Computed values

compound; symmetry; system; functional; calculated bandgap energy [eV]; lab value
triclinic YTiAu6; P1, #1; P1-ordered, unlike-pair fraction 67%; WC; 0.0; -
hexagonal Sc3Ir2Ag3; P-62m, #189; -; r²SCAN; 0.0; -
hexagonal Ca3N2; P6_3/mmc, #194; -; evGW@r2SCAN; 1.7; Ca3N2 (α, anti-bixbyite, Ia-3): band gap 1.55 eV
cubic Zr3AlC; Pm-3m, #221; -; WC; 0.0; -
Sb4S3Se3; -; atomically thin sheet, +1% in-plane biaxial strain; SCAN; 1.2; -
rhombohedral MgLa2CoO6; R-3, #148; uniaxial strain ∥ [0001]: +1.6%; optB86b-vdW; 0.0; -
rhombohedral Sc2S2Se; R3m, #160; -; r2SCAN+D3(BJ); 1.6; -
orthorhombic HfZr2Ni4Ge4; Immm, #71; uniaxial strain ∥ [100]: +1%; HSE; 0.0; -
cubic TiTa2Mo; Fm-3m, #225; -; PBEsol+DMFT; 0.0; -
trigonal CaSn2S3; P-3m1, #164; P = 1.5 GPa; GGA-PBEsol; 0.2; -
Y4ScP5; I4/m; -; LDA; 0.0; -
rhombohedral Sr2TeCl2; R-3m, #166; -; vdW-DF-cx; 3.1; -
trigonal SiSe2; P-3m1, #164; uniaxial strain ∥ [11-20]: -3%; HSE06+D3; 0.8; unstrained SiSe2 (phase not stated): band gap 2.4 eV
tetragonal Ca2HfTiO6; P4/mcc, #124; -; DD-RSH-CAM; 5.6; -
LaHgPb; P63mc; on the lattice of EuHgPb; HISS; 0.0; -
orthorhombic RhAsS; Pmn2_1, #31; in the unit cell of CoAsS; GGA-PBEsol; 0.3; unstrained RhAsS (phase not stated): band gap 1.2 eV
tetragonal TiNiC2; P4/nmm, #129; -; HSE; 0.0; -
monoclinic MgZnSe2; Cm, #8; -; LC-ωPBE; 7.4; -
tetragonal NaAu3ZrTe4; P-42m, #111; biaxially strained by -1.2% in the (100) plane; LDA; 0.5; -
tetragonal BiFeO3; P4mm, #99; uniaxial strain ∥ [110]: +1.2%; HSE; 2.9; -
orthorhombic Ag5PO4F2; Amm2, #38; uniaxial strain ∥ [100]: +3%; B3LYP; 2.0; -
Ge3C; Imm2; -; HSE; 0.0; -
Pb3HfTiMnO9; P3m1; -; DD-r2SCANH; 2.8; -
Zr5NbC5; C2/m; +1.5% uniaxial strain along [001]; HSEsol; 0.0; -
monoclinic W2P3; C2/m, #12; in the unit cell of W2As3; EV93; 0.0; -
monoclinic Ca2LuAgTe4; P2/m, #10; -; HSE; 1.3; -
hexagonal Mg2Sc2O5; P6_3/mmc, #194; uniaxial strain ∥ [1-100]: -1.5%; MS2; 3.2; -
monoclinic Mg3LuAl2N3O3; C2/m, #12; -; GGA-PBEsol; 2.4; -
tetragonal Mo2B; I4/mcm, #140; uniaxial strain ∥ [001]: -0.5%; vdW-DF3-opt1; 0.0; unstrained Mo2B (I4/mcm): band gap 0 eV (a metal, no gap)
Pb2SnTi3O9; P4/mmm; at 4 GPa; r²SCAN; 1.6; -
Hf2Nb3Te4; Cm; -; SG4; 0.0; -
monoclinic CuCdAlS3; Cm, #8; -; revTPSS; 0.8; -